First-principles data

At the r2SCAN meta-GGA level, a neutral Cu vacancy (next to 12 Au) in Au8Cu3 (C2/m) (33-atom cell) shows an average outward breathing displacement of the defect's nearest neighbours of -0.013 Å and a maximum host-atom displacement of 0.031 Å.